rev-vdW-DF2 run on CH3CH2OH adsorbed on Ir(111) precovered with 1.9 hfac per nm², 1.61 nm² cell, hfac: hexafluoroacetylacetonate (remark: this method missed its lab check on clean surfaces; the clean surface's cell may differ in width) finished: change in adsorption energy from the clean surface (positive if weaker) = -0.31 eV
r2SCAN+rVV10//rev-vdW-DF2 run on CH3CHOH adsorbed on Ru(0001) precovered with 11.8 F per nm², 1.02 nm² cell (remark: the same calculation in rev-vdW-DF2 missed its lab check on clean surfaces; includes a transfer of charge that depends on the cell, and is probably overstated; it binds differently on the clean surface) finished: change in adsorption energy from the clean surface (positive if weaker) = -0.48 eV